trigonal SnSi3C2Ge2 (P3m1); rev-vdW-DF2; near-Fermi-level density of states (DOS, window half-width ≈ 0.4 eV) 0.118 states/eV per atom
rhombohedral Sb2Se2Te (R-3m), vanadium substituting for Sb, 1/14 substitution; DFT (r2SCAN) (remark: doubtful: it includes the strain energy of another functional's geometry); energy of substitution -1.28 eV
monoclinic HfSnS2Se2 (C2/m), P substituting for S (next to 3 Sn), 1/8 substitution; MACE-MPA-0+D3(BJ) (machine-learned potential); energy of substitution 1.91 eV
hexagonal BaCa3Pd (10-10) surface (P6_3/mmc), 14.1 Å thick film; DFT (PBEsol); specific surface energy 0.41 J m⁻²